First-principles data

Ga₄GeSb₂Te (I4̄2m), (1 0 0) surface, slab thickness = 12.1 Å by GGA-PBEsol → computed lowest direct bandgap 0.404 eV
KZn₄P₃ (R3̄m), (112̄0) surface, slab thickness = 4.0 Å by r²SCAN → electron affinity (EA) 2.23 eV
Cs₂ThI₆ (Fm3̄m) by HSE06 → ΔEf -1.68 eV/atom
BaMnRhP₂ (I4̄m2), neutral missing Ba atom, 25-atom simulation cell by HSE06 (remark: doubtful) → near-EF spin polarization 1.85 %, M_tot per cell 14.74 μB, largest local magnetic moment (spin contribution) 3.473 μB
Cd₃ZnSTe₃ (Amm2), neutral Te-on-S antisite, 32-atom supercell, referenced to the pure elements by r2SCAN+rVV10 → energy of formation 0.17 eV
Sc₄RuCu₂Ga (R3̄m), neutral Ga-on-Sc antisite (next to 4 Cu, 1 Ga, 3 Ru and 6 Sc), 32-atom simulation cell by r²SCAN → density of electronic states g(E) within roughly 0.4 eV on either side of the Fermi level 0.558 states/eV per atom
Zr3TaSi2 (Fmm2), (110) surface, 9.0 Å film by rMS-RPBEl → density of electronic states g(E) within roughly 0.2 eV on either side of the Fermi level 0.801 states/eV per atom
Fe₃Co₅ (P4mm) by r2SCAN+rVV10 → density of electronic states g(E) within roughly 0.4 eV on either side of the Fermi level 0.662 states/eV per atom, near-EF spin polarization -59.78 %, largest local magnetic moment (spin contribution) 3.029 μB
CaWO4 (I41/amd), F substituting for O, 1 in 24 by EV93 → computed maximum gap around the Fermi energy 3.213 eV, computed energy of the lowest unoccupied state relative to the highest occupied state 1.234 eV
Sc2AsTe (C2/m) by r²SCAN → length of lattice vector a 6.895 Å, b lattice parameter 3.981 Å, length of lattice vector c 7.071 Å, density 5.292 g/cc, nearest-neighbor distance averaged over all atoms 2.777 Å, average distance from Sc to its 6 nearest neighbors 2.849 Å
In₄N₃As (Cm) by r²SCAN → density of electronic states g(E) within roughly 0.4 eV on either side of the Fermi level 0.079 states/eV per atom
SrMgZn₂Si₂ (C2/m) by HSE06 → mean atomic volume 20.4 Å3/atom
MgLaSn (P4/nmm) by GGA-PBEsol → ΔEf -0.61 eV/atom
WMoIr₃Co₃ (P6̄m2), Fe on the Co site, 1 out of 9 by GGA-PBEsol → density of electronic states g(E) within roughly 0.4 eV on either side of the Fermi level 0.780 states/eV per atom, near-EF spin polarization 2.34 %, M_tot per cell 2.53 μB, largest local magnetic moment (spin contribution) 0.432 μB
Rb₄HClBr₂ (P2/m) by PET-OMat-S (machine-learned potential) → mean atomic volume 38.4 Å3/atom
IrRh₂CoAl₄ (R3̄m) by GGA-PBEsol → density of electronic states g(E) within roughly 0.2 eV on either side of the Fermi level 0.394 states/eV per atom, Hill shear modulus 108.9 GPa, isotropic Young's modulus in the Voigt–Reuss–Hill (VRH) scheme 279.6 GPa, C11 373.2 GPa, C12 142.8 GPa, C13 128.0 GPa
Ca₄AuAgN₂ (Amm2) by r²SCAN → mean atomic volume 19.9 Å3/atom
ScZnCrO₄ (Imma), neutral Cr-on-Sc antisite, 28-atom simulation cell by HSE06 → computed maximum gap around the Fermi energy 4.188 eV, computed energy of the lowest unoccupied state relative to the highest occupied state 4.188 eV, M_tot per cell 3 μB, largest local magnetic moment (spin contribution) 2.628 μB
Sc₄Zr (I4/m), (1 1 0) surface, slab thickness = 15.2 Å by HISS → density of electronic states g(E) within roughly 0.2 eV on either side of the Fermi level 0.821 states/eV per atom
Pd₂SnSe₃ (P3̄), neutral interstitial He, 36-atom simulation cell by WC → density of electronic states g(E) within roughly 0.4 eV on either side of the Fermi level 0.486 states/eV per atom
MoAs₂ (molybdenum diarsenide) (Cmc2₁), neutral missing Mo atom, 36-atom supercell, As-rich conditions by GGA-PBEsol → energy of formation 1.19 eV
HfMnAu₄ (P4/mmm) by BEEF-vdW → density of electronic states g(E) within roughly 0.4 eV on either side of the Fermi level 0.436 states/eV per atom, near-EF spin polarization 12.01 %, largest local magnetic moment (spin contribution) 4.012 μB
RhPt₄ (I4/m), (1 1 0) surface, slab thickness = 4.4 Å by SOGGA (remark: doubtful: it includes the strain energy of another functional's geometry) → surface energy γ 2.72 J/m^2
Mo6Cr7 (R-3m) by r²SCAN → mean atomic volume 13.5 Å3/atom